BABF (BaAl(BO3)F2) in P-62c, (10-10) facet, terminated by a half layer of Ba over O, from the bulk band edges; DFT-HSE06; E_vac − E_VBM: 7.1 eV